DFT (r2SCAN) run on interstitial O2 molecule in a-InGaZnO of composition In:Ga:Zn = 4:1:1, site beside a cavity, triplet O2 when q = 0, no metal–O bond at either end (remark: a learned potential made the glass; not checked against measurements, and a related check on crystals missed; one site in one model) finished: (0/2-) level's depth below the conduction band minimum = 0.52 eV, (0/-) level's depth below the conduction band minimum = 0.44 eV, (-/2-) level's depth below the conduction band minimum = 0.61 eV
DFT (PBEsol) run on asymmetric 92° grain boundary (1 1 1)/(-1 5 -4) in C49 ZrSi2 (remark: not checked against measurements; a lower structure may exist) finished: GB energy = 1.32 J m⁻²
CCSD(T) with measured sublimation enthalpies and rev-vdW-DF2's formation energy of the solid run on the reaction TiBr4(g) + 6 SiH4(g) → TiSi2(s) + 4 SiH3Br(g) + 6 H2(g) finished: reaction enthalpy at 298 K = -0.82 eV
CCSD(T)//ωB97X-D3(BJ) run on electron-induced heterolytic cleavage SiH2(AsH3) → SiH(AsH3)⁺ + H⁻ in the gas phase (remark: not checked against measurements) finished: thermochemical threshold at 0 K = 9.32 eV
ωB97X-D3(BJ) run on gaseous ZrPhCl3⁻, doublet, anion of: trichloro(phenyl)zirconium finished: charge on the Zr atom from Hirshfeld population analysis (HPA) = 0.42 e, Hirshfeld charge on the phenyl ligand = -0.45 e, Hirshfeld q_min(Cl) = -0.34 e, highest Hirshfeld charge on any Cl atom = -0.32 e, Hirshfeld spin density on Zr = 0.79, Hirshfeld spin population on the phenyl ligand = 0.11
transition-state theory on r2SCAN+rVV10 run on non-crystalline SiO2 with 4.1 surface OH groups per square nanometer, tetrakis(tert-butoxo)hafnium adsorbed on a full inhibitor layer of butylphosphonic acid (bound by BuPO3H2 + OH* → PC4H10O3* + H2O; 3.4 per nm²), less one molecule per cell,, cell footprint 1.45 nm², gas pressure set to 10 Pa (remark: not checked against measurements; one patch of a glass that a learned potential made; the slab has a lower form; with estimated vibrations) finished: log10(equilibrium coverage) of the molecularly adsorbed species at 250 °C, as a fraction of sites and with reactions neglected = -10.6
DFT (r2SCAN) run on amorphous In-Ga-Zn oxide (In:Ga:Zn = 4:2:3), In atom (neighbours O at 2.05, 2.07, 2.14, 2.17 and 2.32 Å; nearest metal Ga at 3.02 Å; 2.72 Å from the defect) at interstitial H (charge +1; as a hydroxyl; nearest metals Zn at 2.3 Å, Zn at 2.4 Å, In at 2.7 Å, In at 2.8 Å and Ga at 2.9 Å) (remark: not checked against measurements; a learned potential made the glass; the structure isn't a minimum in HSE06; includes a lasting rearrangement of the glass; without the cell's charged background, about 0.2 eV higher per unit of positive charge; with the core hole its sign may differ) finished: initial-state In 1s core-level shift (CLS) from the mean In binding energy in the defect-free film = 0.34 eV, ΔEB(In 1s, initial state) with respect to the same site in the defect-free cell = 0.33 eV
optB88-vdW//rev-vdW-DF2 run on MoF adsorbed on the Mo(110) surface precovered with 10.7 × 10^14 F atoms/cm², surface cell area 1.12 nm² (remark: the same calculation in rev-vdW-DF2 missed its lab check on clean surfaces; the layer rearranges into a higher form than its reference, and a lower one may exist; the layer has a lower arrangement that the search missed) finished: formation energy (reference species: Mo(s), HF(g), H2(g)) = 0.23 eV, ΔE_ads relative to the clean surface (positive = weaker adsorption) = 0.72 eV
rev-vdW-DF2 run on formation of Al(N(CH3)2)2* and Cl* from Al(N(CH3)2)2Cl* on the RuAl(100) slab terminated by Al atoms (remark: this method missed its lab check) finished: transition-state energy relative to the adsorbed reactant = 0.69 eV, Ea,app (from the gas-phase reactant) = -2.50 eV
LAK ΔSCF on r2SCAN geometries run on low-density a-InGaZnO4 model with ρ = 5.53 g·cm⁻³, Ga atom (with a share of the trapped electrons; neighbours O at 1.84, 1.84, 1.86 and 1.89 Å; nearest metal Ga at 2.70 Å; 2.25 Å from the defect) at an O vacancy (charge 0; the missing O was bonded to 1 In, 1 Ga and 2 Zn; nearest metals In at 1.9 Å, Zn at 2.0 Å, Zn at 2.2 Å, Ga at 2.3 Å and Zn at 3.6 Å) (remark: not checked against measurements; a learned potential made the glass) finished: ΔEB(Ga 2p) with respect to the pristine-film Ga average = -0.07 eV
PBE0-D3(BJ)//ωB97X-D3(BJ) run on the gas-phase dissociation Mo(O)Et → MoO + C2H5 (remark: not checked against measurements) finished: BDE at 0 K = 2.63 eV
HSE06 ΔSCF on r2SCAN geometries run on amorphous In-Zn-O with In:Zn = 1:1, metal with a share of the trapped electrons at interstitial H (charge -1; with two electrons trapped on metals) (remark: not checked against measurements; a learned potential made the glass; without the cell's charged background, about 0.2 eV higher per unit of positive charge; some sites may ionize in a larger cell; most sites include a lasting rearrangement of the glass; most sites are probably less stable than at charge +1) finished: avg. ΔBE(Zn 2p) (6 Zn sites, vs. mean Zn BE of the defect-free film) = -0.05 eV, ΔEB(Zn 2p) relative to the Zn average in the defect-free film (minimum of 6 Zn sites) = -0.42 eV, highest zinc 2p binding-energy shift among the 6 sites occupied by zinc, with that element's mean in the defect-free film taken as zero = 0.19 eV
harmonic transition-state theory on RPBE//rev-vdW-DF2 run on decomposition of surface-bound N(CH3)2 to surface-bound CH3NCH2 and hydrogen adatom on Ru(0001) finished: log10 kf(200 °C) in s⁻¹ = 9.1, log10 kf(300 °C) in s⁻¹ = 9.8, log10 kf(400 °C) in s⁻¹ = 10.3, log10 of the reverse rate constant in s⁻¹ at 300 °C, per site at unit coverages = 6.5
one-shot HSE06 on r2SCAN+rVV10 orbitals and geometries run on unsupported (001) nanosheet comprising 3 cationic layers of orthorhombic Pca21-HfO2, polarization along c, per 26 Å² cell: 2 H2O on each side, 1 H⁺ removed from the positive side and added to the negative side (remark: this method missed its lab check; sensitive to the arrangement of H; the k-mesh can miss a band edge) finished: bulk-based ionization potential (IP) of the positive polar face = 6.89 eV, ionisation energy from the bulk band edge (polarisation's negative face) = 6.40 eV
DD-r2SCAN run on cubic Y2O3 (Ia-3), Si on Y's site next to a vacancy of O, in its lowest form at each charge (remark: the supercell may bias an open shell's anisotropy; not checked against measurements) finished: lowest principal value of the elastic dipole tensor for q = +2, EF = E_VBM (positive = expansive) = -15.6 eV, second-largest principal value of the elastic dipole tensor Pij at q = +2 with the Fermi level at the valence band edge (positive sign for expansion) = -13.4 eV, P1 in the +2 charge state for EF = Ev (elastic dipole principal values ordered P1 ≥ P2 ≥ P3, positive for dilatation of the crystal) = -9.2 eV
PBEsol + non-self-consistent spin-orbit coupling on rescaled r2SCAN geometries run on MoP (P-6m2), free-standing 0.8 nm thick (0001) film, 5 atomic layers, both faces P-terminated, 300 K, current along [1-100] (remark: not checked against measurements) finished: Sharvin conductance per unit width with EF shifted by -0.2 eV = 10.2 G₀/nm, Sharvin conductance per unit width with EF shifted by -0.1 eV = 9.93 G₀/nm, Sharvin conductance per unit width with EF shifted by +0.1 eV = 5.65 G₀/nm, Sharvin conductance per unit width with EF shifted by +0.2 eV = 3.73 G₀/nm
DFT (r2SCAN) run on cubic Sc2O3 (Ia-3, No. 206), substitutional F impurity at the O site, lowest formation energy configuration for each q (remark: not checked against measurements) finished: lowest principal value of the elastic dipole tensor for q = +1, EF = E_VBM (positive = expansive) = 0.5 eV, second-largest principal value of the elastic dipole tensor Pij at q = +1 with the Fermi level at the valence band edge (positive sign for expansion) = 1.7 eV, P1 in the +1 charge state for EF = Ev (elastic dipole principal values ordered P1 ≥ P2 ≥ P3, positive for dilatation of the crystal) = 1.9 eV
r2SCAN+rVV10 run on amorphous Ta2O5 with 4.7 OH per nm², reaction Ru(tmm)(CO)3 → Ru(tmm)(CO)2* + CO (Ru(tmm)(CO)3 = tricarbonyl(trimethylenemethane)ruthenium) at a full inhibitor layer of bis(dimethylamino)dimethylsilane (bound by SiMe2(NMe2)2 + H* → SiC4H12N* + C2H7N; 3.1 per nm²), 1.27 nm² cell (remark: not checked against measurements; from a constrained structure, not a true saddle; one patch of a glass that a learned potential made; the slab has a lower form) finished: transition-state energy relative to the separated reactants = 3.85 eV, ETS − EIS, with the adsorbed state as initial state (IS) = 4.29 eV, ΔE‡ shift of the TS level by the inhibitor (inhibited − uninhibited, best site on each) = 3.16 eV
ωB97X-D3(BJ) run on reactant complex of the gas-phase reaction MoO2Br2 + Si(OOH)(OSiH3)3 → MoO2(OOSi(OSiH3)3)Br + HBr, singlet; second reactant: a molecular model of a hydroperoxide; surface modeled: silica finished: r_H–Br (bond formed during the reaction) = 3.94 Å, bond order (Mayer) of the H–Br bond formed on going from reactants to products = 0.00
DFT (r2SCAN) run on cubic Rh (Fm-3m, No. 225), tellurium replacing rhodium at the intrinsic stacking fault on the (111) plane finished: net atomic charge of Te from Bader analysis, site nearest the fault plane = 0.45 e, nearest-neighbour distance of Te at the site closest to the fault plane = 2.727 Å, Q_Bader(Te), far from the fault = 0.44 e, shortest bond length of Te in the bulk-like region away from the fault = 2.724 Å, ΔV_rel at a site remote from the fault plane = 6.1 Å³
rev-vdW-DF2//r2SCAN+rVV10 run on amorphous Si3N4 surface with 4.3 NH2 nm⁻² and 4.3 NH nm⁻², reaction N-H* + Ru(tmm)(CO)3 → N-Ru(CO)3(tmm·H)* (Ru(tmm)(CO)3 = tricarbonyl(trimethylenemethane)ruthenium) at a full inhibitor layer of acetylacetone (enol) (bound by Hacac + NH2* → C5H7O2* + NH3; 3.4 per nm²), less one molecule per cell,, 1.16 nm² supercell (remark: not checked against measurements; its edge-sharing tetrahedra may be unusually reactive; one patch of a glass that a learned potential made; other bonds change too; the slab has a lower form) finished: ΔEr for forming the adsorbed products from the non-interacting reactants = 0.99 eV
PBE0-D3(BJ)//ωB97X-D3(BJ) run on gaseous MoI3, name: molybdenum triiodide (remark: not checked against measurements; probably a little low, as the bonds to iodine come out too short) finished: EA_vert = 2.40 eV, negative-ion vertical detachment energy = 3.20 eV
r2SCAN with HSE06 band edges run on rhombohedral Pb2ZrTiO6 (R3m, No. 160), substitutional Cu impurity at the Ti site (remark: less sure for a partly filled d or f shell; the host's gap is unsure; this method missed its lab check) finished: (-/2-) level relative to the valence band maximum = 1.48 eV, (-/2-) level's depth below the conduction band minimum = 2.40 eV, (2-/3-) level relative to the valence band maximum = 2.55 eV, (2-/3-) level's depth below the conduction band minimum = 1.33 eV
DFT (PBEsol) run on orthorhombic YOsB2 (Pnma, No. 62), at the r2SCAN equilibrium geometry, lattice constants ordered b < a < c finished: Sharvin conductance per unit area through the (111) plane = 0.247 ×10¹⁵ S/m²